Simulation summary

Al6Nb2Pt3Ta (Cmmm) | HISS (remark: doubtful: the cell and its end members may not have kept one structure) | energy relative to the composition-weighted average of NbPtAl2 and TaPtAl2 in their P4/mmm forms 0.665 meV per atom